A (001) slab of MgY<sub>2</sub>F<sub>8</sub> (magnesium yttrium fluoride) (C2/m, monoclinic) (12.9 Å slab) was studied in r2SCAN+D3(BJ)+SOC (remark: doubtful: it includes the strain energy of another functional's geometry), where its surface energy equals 0.91 J/m2.